- amorphous-phase InGaZnO$_4$, O atom (bonded to 2 Ga and 1 Zn; 3.80 Å from the defect) at interstitial H (charge +1; as a hydroxyl; nearest metals Zn at 2.2 Å, In at 2.5 Å, In at 2.6 Å, Ga at 2.6 Å and In at 2.7 Å): LAK on r²SCAN geometries (remark: such values missed their lab check; a learned potential made the glass) ¹⁷O QCC (C_Q) 4.39 MHz